Simulation summary

Within GAM, In$_{4}$AlAs$_{2}$NSb$_{2}$ (Cm) (remark: doubtful: it includes the strain energy of another functional's geometry) is found to have an energy of mixing from In4AlAs3Sb2 and In4AlN3Sb2 in the Cm structure of 118.7 meV/atom.